β-Si3N4(0001) with 6.0 OH/nm² and 6.0 NH/nm², reaction C3H9Si* + H2O → C3H10OSi + H* at a full inhibitor layer of (dimethylamino)trimethylsilane (bound by SiMe3(NMe2) + H* → SiC3H9* + C2H7N; 2.0 per nm²), surface cell area 1.50 nm², p = 10 Pa by transition-state theory on r2SCAN+rVV10 (remark: this method missed its lab check on layers' densities and losses; the slab has a lower form) → 250 °C desorption rate constant of the gaseous product, as log10(k/s⁻¹) 10.2, decadic logarithm of the reaction probability per incident molecule at 250 °C -15.0
the gas-phase ligand exchange Co(tmeda)Cl2 + BH3 → CoH(tmeda)Cl + BH2Cl, tmeda: tetramethylethylenediamine by ωB97X-D3(BJ) → entropy change of the reaction at 298 K and 1 bar 25.0 J/(mol K), zero-point energy correction to the reaction enthalpy -2.3 kJ mol⁻¹